Within transition-state theory on rev-vdW-DF2//r²SCAN+rVV10, the reaction GeH4(g) + Cl* → H* + GeH3Cl(g) (exchange with a surface group; the two bonds swap partners) at a surface Si atom on Cl-covered Si(001)-2×1 (2.36 nm² supercell) (remark: not checked against measurements) is found to have a log10 of the gas-surface reaction rate in s⁻¹ per free site at a reactant gas pressure of 1 Torr and 400 °C of -7.9, a log10 of the gas-surface reaction rate in s⁻¹ per free site at a reactant gas pressure of 1 Torr and 600 °C of -5.3, a log10 of the gas-surface reaction rate in s⁻¹ per free site at a reactant gas pressure of 1 Torr and 800 °C of -3.6 and a log10 of the gas-surface reaction rate in s⁻¹ per free site at a reactant gas pressure of 1 Torr and 1000 °C of -2.5.
The etch step (*O)3Si(OH) + H3PO4(g) → (*O)2Si(OH)(OPO(OH)2) + *OH (H3PO4 breaking the Si-O back bond) on a-SiO2 surface with OH coverage of 4.1 nm⁻² (initial coordination shell of the reacting Si: 4 O at 1.59, 1.62, 1.64 and 1.65 Å, scissile bond 1.65 Å, supercell area 1.45 nm²) was studied in transition-state theory on r²SCAN+rVV10 (remark: this method missed its lab check on barriers; a higher saddle may lie on the way; one patch of a glass that a learned potential made; one site of one small amorphous model; the surface is metastable, as it has a lower form), where its log₁₀[r(1 Torr, 600 °C)/s⁻¹] for reaction from the gas phase (r per free site) equals 1.4, its log10 k (k in s⁻¹, reaction from the adsorbed state, 25 °C) equals -6.2, its log10 k (k in s⁻¹, reaction from the adsorbed state, 250 °C) equals 1.9 and its log10 k (k in s⁻¹, reaction from the adsorbed state, 600 °C) equals 6.2.
The etch step (*Ge)2(*GeBr)GeBr + HBr(g) → (*Ge)(*GeBr)GeBr2 + *GeH (HBr breaking the Ge-Ge back bond) on Ge(100)-(2×1), with one Br on each dimer atom (1.28 nm² cell) was studied in transition-state theory on RPBE//r²SCAN+rVV10 (remark: r2SCAN+rVV10 missed its lab check on barriers; a higher saddle may lie on the way; a lower path may exist), where its log₁₀[r(1 Torr, 25 °C)/s⁻¹] for reaction from the gas phase (r per free site) equals -37.0, its log₁₀[r(1 Torr, 250 °C)/s⁻¹] for reaction from the gas phase (r per free site) equals -20.0 and its log₁₀[r(1 Torr, 600 °C)/s⁻¹] for reaction from the gas phase (r per free site) equals -10.8.
Within transition-state theory on ωB97M-V//r²SCAN+rVV10, the ligand transfer F* + TiCl4 → Cl* + TiFCl3, which hands Cl to a top Al atom (originally bonded to 2 O and 2 F) on a-Al2O3 with an areal fluorine density of 7.2×10¹⁴ cm⁻² (1.11 nm² supercell) (remark: r2SCAN+rVV10 missed its lab check on barriers; a higher saddle may lie on the way; a lower path may exist; much of the barrier may be the way back from a partly reacted state; one patch of a glass that a learned potential made; the products lie above the transition state; the surface is metastable, as it has a lower form) is found to have a log10 of the rate of passing over the activation barrier in s⁻¹ per available site, gas reactant at 1 Torr, 150 °C of 1.8, a log10 of the rate of passing over the activation barrier in s⁻¹ per available site, gas reactant at 1 Torr, 250 °C of 1.5, a log10 of the rate of passing over the activation barrier in s⁻¹ per available site, gas reactant at 1 Torr, 350 °C of 1.3, a log10 of the surface reaction rate constant in s⁻¹ at 150 °C, from the adsorbed state of 3.8, a log10 of the surface reaction rate constant in s⁻¹ at 250 °C, from the adsorbed state of 5.7 and a log10 of the surface reaction rate constant in s⁻¹ at 350 °C, from the adsorbed state of 6.9.
Within transition-state theory on rev-vdW-DF2//r²SCAN+rVV10, the reaction Ge2H6(g) → Ge2H5* + H* (dissociative adsorption; Ge2H5 goes to the Ge atom and H to the Si atom) at neighbouring atoms of two dimers in one row (bare Si and bare Ge) on clean Si(001)-2×1 (2.36 nm² cell) (remark: r2SCAN+rVV10 missed its lab check on barriers) is found to have a log10 of the gas-surface reaction rate in s⁻¹ per free site at a reactant gas pressure of 1 Torr and 400 °C of 3.2, a log10 of the gas-surface reaction rate in s⁻¹ per free site at a reactant gas pressure of 1 Torr and 600 °C of 2.7, a log10 of the gas-surface reaction rate in s⁻¹ per free site at a reactant gas pressure of 1 Torr and 800 °C of 2.4, a log10 of the gas-surface reaction rate in s⁻¹ per free site at a reactant gas pressure of 1 Torr and 1000 °C of 2.3, a log10 of the surface reaction rate constant in s⁻¹, starting from the adsorbed state, at 400 °C of 9.8 and a log10 of the surface reaction rate constant in s⁻¹, starting from the adsorbed state, at 600 °C of 10.2.
Within transition-state theory on rev-vdW-DF2//r²SCAN+rVV10, the ligand transfer F* + AlCl(CH3)2 → Cl* + AlF(CH3)2, which hands Cl to a top Zr atom (originally bonded to 6 F; already with 1 Cl in place of as many F) on β-ZrF4(100) slab (1.54 nm² supercell) (remark: r2SCAN+rVV10 missed its lab check on barriers; a higher saddle may lie on the way; a lower path may exist; the products lie above the transition state) is found to have a log10 of the rate of passing over the activation barrier in s⁻¹ per available site, gas reactant at 1 Torr, 350 °C of 4.5, a log10 of the surface reaction rate constant in s⁻¹ at 150 °C, from the adsorbed state of 4.9, a log10 of the surface reaction rate constant in s⁻¹ at 250 °C, from the adsorbed state of 6.3 and a log10 of the surface reaction rate constant in s⁻¹ at 350 °C, from the adsorbed state of 7.3.
The reaction O-Hf(OMe)3* + H2O → O-Hf(OH)(OMe)2* + MeOH (co-reactant's ligand exchange; following O-H* + Hf(OMe)4 → O-Hf(OMe)3* + MeOH; the grafted Hf is bonded to two O of the surface) on monoclinic HfO2(-111) with hydroxyl coverages of 2.3 OH/nm² (terminal) and 2.3 OH/nm² (bridging) (1.31 nm² supercell) was studied in transition-state theory on r²SCAN+rVV10 (remark: this method missed its lab check on barriers; the barrier may be largely the molecule's release from another site; the products lie above the transition state), where its log10 of the gas-surface reaction rate in s⁻¹ per free site at a reactant gas pressure of 1 Torr and 300 °C equals 4.4, its log10 of the gas-surface reaction rate in s⁻¹ per free site at a reactant gas pressure of 1 Torr and 400 °C equals 4.1, its log10 of the surface reaction rate constant in s⁻¹, starting from the adsorbed state, at 100 °C equals -0.1, its log10 of the surface reaction rate constant in s⁻¹, starting from the adsorbed state, at 200 °C equals 2.7, its log10 of the surface reaction rate constant in s⁻¹, starting from the adsorbed state, at 300 °C equals 4.5 and its log10 of the surface reaction rate constant in s⁻¹, starting from the adsorbed state, at 400 °C equals 5.8.
Within transition-state theory on r²SCAN+rVV10, the reaction N-H* + Si2Cl6 → N-SiCl3* + SiHCl3 (first ligand exchange; SiCl3 = trichlorosilyl) on beta-Si3N4 (0001) surface, 6.0 NH2/nm² + 6.0 NH/nm² (1.50 nm² supercell) (remark: this method missed its lab check on barriers; a higher saddle may lie on the way) is found to have a log10 of the gas-surface reaction rate in s⁻¹ per free site at a reactant gas pressure of 1 Torr and 100 °C of -5.1, a log10 of the gas-surface reaction rate in s⁻¹ per free site at a reactant gas pressure of 1 Torr and 200 °C of -4.0, a log10 of the gas-surface reaction rate in s⁻¹ per free site at a reactant gas pressure of 1 Torr and 300 °C of -3.3 and a log10 of the gas-surface reaction rate in s⁻¹ per free site at a reactant gas pressure of 1 Torr and 400 °C of -2.8.